Crystal	Space group	System	Functional	Remark	Result
Ga5N2P2As	Imm2	(100) surface, 7.3 Å film	LDA	-	ionisation energy 4.76 eV
Pt5ZrAs	P4/mmm, tetragonal	neutral Zr vacancy defect, relative to the pure elements, supercell of 28 atoms	HSE06	doubtful: it includes the strain energy of another functional's geometry	ΔEf 4.04 eV
MoZrN2	R-3, rhombohedral	neutral Mo vacancy defect (site 1 of 2), supercell size: 48 atoms	HSE06	-	N(E) within ~0.4 eV of EF 0.233 states/eV per atom
1T-VSe2	-	Sn-for-Se substitution, on 1 of 18 sublattice sites	rVV10	-	substitution energy 0.96 eV
Sn4Rh5Ir3	Pm, monoclinic	-	HSEsol+SOC	-	N(E) within ~0.4 eV of EF 0.448 states/eV per atom
Rh3Ga	Pm-3m	-	PET-OMat-S (machine-learned potential)	-	volume per atom 14.2 Å3/atom
Ba3Ta2TiO9	P-3m1	-	HISS	-	N(E) within ~0.4 eV of EF 0.206 states/eV per atom
Sc2SiS	Cmcm	neutral Sc vacancy (7-fold site), 32-atom cell	r²SCAN+rVV10	-	N(E) within ~0.4 eV of EF 0.458 states/eV per atom